| Formula | Symmetry | Method | Remark | Result |
|---|---|---|---|---|
| α-cristobalite GeO<sub>2</sub> | P4<sub>1</sub>2<sub>1</sub>2 | HSE06 | doubtful: two programs disagree under PBEsol | average nearest-neighbor distance 1.739 Å |
| ZnGeS2 | P3m1 | rev-vdW-DF2 | - | computed band-gap energy 1.4 eV |